Computed values

We ran r2SCAN on HSE06 geometries on N on O's site next to Si on Al's site in alpha-Al2O3 in R-3c (charge -1, spin 1/2, about C1 symmetry) (remark: this charge is never the stable one) and found that its net spin on all the Al atoms is 0.04 electrons, its net spin on all the N atoms is 0.04 electrons, its net spin on all the O atoms is 0.39 electrons and its net spin on all the Si atoms is 0.53 electrons.